According to PBEsol, a C_{Ge} center in Ge (uncharged) has a C-Ge bond length (4 nearest Ge atoms) of 2.12 Å.